When the P-decorated Σ7(321)/[-111] STGB in fcc-Ir (substitutional (Ir replaced), solute loading 3.62 atoms per nm²) is calculated with r2SCAN + Landauer transport (remark: this method missed its lab check on pure metals' clean boundaries; the solute changed the boundary's structure; may not be converged), the specific resistance added to the clean boundary's is 0.043 fΩ m², the specific resistance is 0.798 fΩ m², the mean electron reflection probability is 61.5 % and the Landauer conductance per area is 0.7708 ×10¹⁵ S/m².
We ran r²SCAN on a Mg dopant on a Ga site next to a Ga antisite on the As site in gallium arsenide (GaAs) (charge +3, atom: As with 4 Ga at 2.49 to 2.53 Å and 1 Mg at 2.74 Å, 2.7 Å from the defect) and found that its Bader charge of As (ground state) is -0.85 e and its change in the Bader charge of As (from the perfect crystal) is -0.18 e.
When a W atom (bonded to O and 4 Cl, and to O of the surface) of intact adsorbed WOCl4 on Ru(0001), with a quarter layer of O in hcp hollows (2×2) (coverage 0.99 per nm²) is calculated with RPBE ΔSCF on r2SCAN+rVV10 geometries (remark: not checked against measurements; at best metastable, as a reacted form is lower; less sure for a transition metal in a compound), the core-level W 4f7/2 binding-energy shift (relative to W bonded to O and 4 Cl in gaseous WOCl4, after adding the adsorbate-free surface's work function) is -4.22 eV.
When a short-circuited W(110)/Hf0.5Zr0.5O2(001)/W(110) capacitor with a polar Pca2_1 film (8 cation planes thick, ordered alloy, bcc W strained to fit the film, abrupt single-domain model, polarization counted from cubic fluorite, with 1/2 O added and 1/2 H added for each outermost cation at its top interface, at the bottom electrode) is calculated with TASK on r2SCAN+rVV10 geometries (remark: the same calculation in r2SCAN+rVV10 missed its lab check; includes any change in the interface's bonding), the change in the electron barrier on polarization switching (pointing away from the electrode minus toward it) is -0.54 eV.
When a suspended (010)-oriented film, 0.86 nm in thickness, of orthorhombic palladium monosilicide (PdSi) in Pnma (5-atomic-layer-thick film) is calculated with RPBE on rescaled r2SCAN geometries (remark: not checked against measurements), the excess energy over the bulk crystal (0 K) is 0.250 eV/atom and the excess energy per nominal surface area (0 K) is 1.14 J/m².
When amorphous Ru46W28N26 with one added Zn atom (largest-void insertion with ionic relaxation, mean of the per-site values) is calculated with r²SCAN (remark: a learned potential made the glass), the Bader charge of Zn (at rest) is 0.42 e, the Bader volume of Zn (at rest) is 11.7 Å³, the magnetic moment of Zn (at rest) is 0 μB and the distance from Zn to its nearest atom (at rest) is 2.14 Å.
We ran r2SCAN+rVV10 on an O atom (bonded to C and Si, and to Ge of the surface) of intact adsorbed Si(OEt)4 on pristine p(2×2)-reconstructed Ge(100) with buckled dimers (adsorbate coverage of 0.78 per nm²) and found that its bond length O-C is 1.47 Å, its bond length O-Si is 1.68 Å, its bond length O-Ge (to the surface) is 2.11 Å and its height above the adsorbate-free surface's top heavy atom is 1.2 Å.
When interstitial Be next to a P dopant on a N site in gallium nitride (GaN) (charge +1, spin 1/2, about Cs symmetry, nucleus: Ga with 4 N at 1.93 to 1.97 Å, 3.88 Å from the atom with the most spin) is calculated with HSE06 (remark: this charge is never the stable one; the isotropic part lacks core polarization), the principal ⁶⁹Ga hyperfine value (smallest in size) is 37.7 MHz, the principal ⁶⁹Ga hyperfine value (middle in size) is 38.2 MHz and the principal ⁶⁹Ga hyperfine value (largest in size) is 42.8 MHz.
We ran r²SCAN on migration of the Fe interstitial in orthorhombic titanium monosilicide (TiSi) in Pnma (b < c < a) (remark: not checked against measurements) and found that its migration barrier (along [010]) is 1.65 eV, its migration barrier (in all three dimensions) is 2.08 eV and its solution energy at the highest saddle (against bulk Fe) is 4.24 eV.
We ran RPBE//rev-vdW-DF2 on SiH3Cl* → SiH3* + Cl* on Ru/Si-terminated RuSi(110) (CsCl-type) with 12.3 F per nm² already adsorbed (slab cell with a surface area of 0.97 nm²) (remark: the layer has a lower arrangement that the search missed; the barrier may be far too high, as the path may not begin at the reactant's lowest pose; the surface itself rearranges; counts from the reactant's rearranged layer; the top may be too high, as its layer is in a higher form than the reactant's; may include a further rebuilding of the surface; only an estimate, as no saddle converged) and found that its energy of the transition state relative to the gas-phase reactant is 2.48 eV.
When an extra Li atom in amorphous Ta39Al14N47 (relaxed from the largest voids, mean over sites) is calculated with r²SCAN (remark: this method missed its lab check; a learned potential made the glass; other atoms move most in some hops; single hops understate the barrier to diffusion), the barrier of the easiest single hop is 1.31 eV and the solution energy at the easiest hop's saddle (against bulk Li) is 1.01 eV.
When an O atom (bonded to 1 Ga and 2 Zn; 3.08 Å from the defect) at an O vacancy holding one H (charge +1; as H on metal; the missing O was bonded to 1 Ga and 3 Zn; nearest metals Zn at 1.8 Å, Zn at 1.9 Å, Zn at 2.8 Å, Ga at 3.0 Å and Zn at 3.2 Å) in amorphous Ga-Zn oxide (Ga:Zn = 1:2) is calculated with r²SCAN (remark: not checked against measurements; a learned potential made the glass; includes a lasting rearrangement of the glass; without the cell's charged background, about 0.2 eV higher per unit of positive charge; with the core hole its sign may differ), the initial-state O 1s binding-energy shift (relative to its element's mean in the defect-free film) is -0.64 eV and the initial-state O 1s binding-energy shift (relative to the same atom without the defect) is -0.08 eV.
We ran PBE0-D3(BJ) on r2SCAN+rVV10 geometries on the reaction Sr-O + NH3 → Sr-NH2 + H-O of one molecule with one Sr-O bond in SrTiO3 with an amorphous structure (at one 2.79 Å bond picked as typical, with the attacked Sr bonded to 8 O, and the leaving O to 3 Ti and 2 Sr at angles of 75°, 83°, 88° and 161° to the bond) (remark: the same calculation in r2SCAN+rVV10 missed its lab check on reaction energies; a learned potential made the glass; other bonds change too; the search is unsure in glasses with a metal; the attacked bond doesn't fully break) and found that its reaction energy (from the free gas and the empty glass, negative if favourable) is 1.13 eV.
We ran r2SCAN+rVV10 on H-passivated 4H-SiC(000-1), one H on each outermost C, after 12.2 O per nm² have been taken up (0.98 nm² slab cell) (remark: a rebuilt layer, which a real surface needn't reach; on the hexagonally stacked one of this polytype's two terraces) and found that its mean Bader charge before the modification (surface Si bonded to 1 O of the added atoms) is 2.90 e, its mean Bader charge after the modification (surface Si bonded to 1 O of the added atoms) is 3.05 e, its mean length of the intact back bonds to C before the modification (surface Si bonded to 1 O of the added atoms) is 1.878 Å and its mean length of the intact back bonds to C after the modification (surface Si bonded to 1 O of the added atoms) is 1.870 Å.
We ran PBEsol on the band of the O-H stretch of weakly hydrogen-bonded OH bonded to Si and Zn (one mode per cell) at the reacting site before the step Zn-O-H* + Hf(NMe2)4 → Zn-O-Hf(NMe2)3* + HNMe2 (earlier: ZnMe2 binds at O-H and loses Me as CH4, then H2O replaces the grafted group's Me with OH, releasing CH4) on low-cristobalite SiO2(101) (single-silanol coverage: 4.9 nm⁻²) (1.6 nm² per periodic cell) (remark: not checked against measurements; rough, from few k-points) and found that its infrared intensity (per cell, summed over both in-plane directions) is 600 km/mol.
We ran r²SCAN on interstitial H next to a Be dopant on an Al site in aluminum nitride (AlN) (charge-state-specific ground-state geometry) (remark: the pair may not be bound; not checked against measurements) and found that its transition level above valence band (0/-2) is 3.80 eV, its pressure coefficient of the transition level's height above the valence band (0/-2) is 2 meV/GPa and its pressure coefficient of the transition level's depth below the conduction band (0/-2) is 40 meV/GPa.
We ran r²SCAN on an In atom (bonded to 6 O; to 7 O without the defect; 2.41 Å from the defect) at an O vacancy (charge +2; the missing O was bonded to 4 In; nearest metals In at 2.1 Å, In at 2.2 Å, In at 2.4 Å, In at 2.7 Å and In at 3.2 Å) in amorphous In-Ga oxide (In:Ga = 2:1) (remark: not checked against measurements; a learned potential made the glass; without the cell's charged background, about 0.2 eV higher per unit of positive charge; with the core hole its sign may differ) and found that its initial-state In 1s binding-energy shift (relative to its element's mean in the defect-free film) is -0.09 eV and its initial-state In 1s binding-energy shift (relative to the same atom without the defect) is -0.06 eV.
When an O atom (bonded to 1 Ga and 2 Zn; 3.06 Å from the defect) at an O vacancy (charge 0; the missing O was bonded to 2 Ga and 1 Zn; nearest metals Ga at 1.3 Å, Ga at 1.5 Å, Zn at 2.6 Å, Zn at 3.1 Å and Zn at 3.1 Å) in amorphous oxide of Ga and Zn in the atomic ratio 1:5 is calculated with LAK on r2SCAN geometries (remark: such values missed their lab check; a learned potential made the glass), the quadrupole coupling C_Q of ¹⁷O is 3.49 MHz.
When H at an interstitial site in amorphous Ga-Zn oxide (Ga:Zn = 1:1 at. ratio) (model 5 (162 atoms/cell)) is calculated with HSE06 (relaxed in HSE06) + transition-state theory with r2SCAN prefactors (remark: a learned potential made the glass; the activation energy is too high, to judge by measurements), the log10 of the defect's diffusivity in cm²/s (charge +1, at 100 °C) is -15.0 and the log10 of the defect's diffusivity in cm²/s (charge +1, at 200 °C) is -12.2.
We ran rev-vdW-DF2 on the reaction RhCp(CO)2* → Rh(CO)2* + (Cp)* on Rh(211) precovered with 7.3 CO per nm² (slab cell with a surface area of 1.78 nm²) (remark: this method missed its lab check on clean surfaces' barriers; the barrier may be too high, as the path starts above the reactants' lowest state; the clean surface's value is doubtful) and found that its energy of the transition state less that on the clean surface, both relative to the gas is 1.84 eV.
We ran LAK on r2SCAN geometries on an In atom (bonded to 5 O at 2.10 to 2.14 Å) in amorphous oxide of In and Zn in the atomic ratio 5:1 (pristine, quenched model 7) (remark: such values missed their lab check, which had only other elements; a learned potential made the glass) and found that its quadrupole coupling C_Q of ¹¹⁵In is 279 MHz.
We ran HSE06 ΔSCF on r2SCAN geometries on an O atom (neighbours Ga at 1.82 Å (which has 4 O), Ga at 1.84 Å (5 O), In at 2.14 Å (6 O)) in amorphous oxide of In and Ga in the atomic ratio 3:1 (pristine, quenched model 7) (remark: not checked against measurements; a learned potential made the glass) and found that its core-level O 1s binding-energy shift (relative to its element's mean in the defect-free film) is 0.01 eV.
When an O atom (bonded to 4 In; 3.11 Å from the defect) at an O vacancy holding one H (charge -1; as H on metal; the missing O was bonded to 2 In and 1 Ga; nearest metals Ga at 1.9 Å, In at 2.3 Å, In at 2.3 Å, In at 3.3 Å and In at 3.5 Å) in amorphous mixed oxide of indium, gallium and zinc in the atomic proportions 3:2:1 is calculated with r²SCAN (remark: such values missed their lab check; a learned potential made the glass; it may ionize in a larger cell; metals trap two of the electrons, and in HSE06 such forms are almost never as stable as charge +1), the quadrupole coupling C_Q of ¹⁷O is 2.32 MHz and the field-gradient asymmetry η is 0.80.
When an O vacancy near the interface of amorphous SiO2 on monolayer MoS2 (8.0 Å into the amorphous SiO2 from interface 1, total charge +1, reaction: Si-H-Si → Si-Si + H on a nearby anion) is calculated with r2SCAN+rVV10 (remark: one path at one site in one model; may include a change elsewhere in the stack; the products have a lower arrangement; not checked against measurements), the reverse barrier is 1.56 eV and the reaction energy (final less initial state) is 0.80 eV.